Simulation summary

| compound | symmetry | theory | mean distance between the germanium site and the 4 closest atoms [Å] |
|---|---|---|---|
| Ge₂PbSi₅ | Cm, no. 8 | r2SCAN | 2.458 |
| Ge₂Lu₂O₇ | C2/m, no. 12 | r2SCAN | 1.748 |